Computed values

## (11-20) hexagonal SiPb surface (space group No. 186), 6.6 Å thin film
PBE results
mean NN distance: 2.734 Å
slab thickness between the outermost nuclei: 5.075 Å
smallest interatomic separation: 2.724 Å

## (10-10) trigonal Al2InGa3Sb6 surface (space group No. 157), 13.1 Å thin film
PBEsol results
mean NN distance: 2.651 Å
slab thickness between the outermost nuclei: 11.78 Å
smallest interatomic separation: 2.607 Å

## (010) orthorhombic Ba2Si3Ge surface (space group No. 44), 9.4 Å thin film
PBEsol results
mean NN distance: 2.661 Å
slab thickness between the outermost nuclei: 7.191 Å
smallest interatomic separation: 2.325 Å

## (11-20) rhombohedral PbCdSSe surface (space group No. 160), 8.3 Å thin film
PBEsol results
mean NN distance: 2.592 Å
slab thickness between the outermost nuclei: 6.762 Å
smallest interatomic separation: 2.465 Å

## (010) orthorhombic Mg5ZnO6 surface (space group No. 65), 19.0 Å thin film
r2SCAN results
mean NN distance: 2.093 Å
slab thickness between the outermost nuclei: 17.00 Å
smallest interatomic separation: 2.080 Å

## (100) tetragonal Pb2SSe surface (space group No. 129), 4.3 Å thin film
r2SCAN results
mean NN distance: 2.772 Å
slab thickness between the outermost nuclei: 2.192 Å
smallest interatomic separation: 2.724 Å

## (010) hexagonal Mg3ZnIn2 surface (space group No. 189), 14.9 Å thin film
PBE results
mean NN distance: 2.994 Å
slab thickness between the outermost nuclei: 13.14 Å
smallest interatomic separation: 2.909 Å

## (001) monoclinic TaW6 surface (space group No. 12), 14.0 Å thin film
PBEsol results
mean NN distance: 2.671 Å
slab thickness between the outermost nuclei: 12.64 Å
smallest interatomic separation: 2.588 Å

## RhPd2 (space group P-3m1), (0001) surface, 6.7 Å film
PBE results
mean NN distance: 2.728 Å
slab thickness between the outermost nuclei: 4.425 Å
smallest interatomic separation: 2.728 Å

## (10-10) trigonal KTlCl2 surface (space group No. 164), 15.0 Å thin film
PBEsol results
mean NN distance: 3.029 Å
slab thickness between the outermost nuclei: 13.07 Å
smallest interatomic separation: 2.964 Å

## (010) orthorhombic Ca2GaSb surface (space group No. 38), 9.2 Å thin film
PBEsol results
mean NN distance: 2.924 Å
slab thickness between the outermost nuclei: 6.946 Å
smallest interatomic separation: 2.708 Å

## hexagonal MoSTe (space group No. 186), 2D sheet, 3 monolayers
PBE+D3(BJ) results
mean NN distance: 2.516 Å
z_max − z_min of the atomic positions: 16.26 Å
mean interlayer distance: 6.435 Å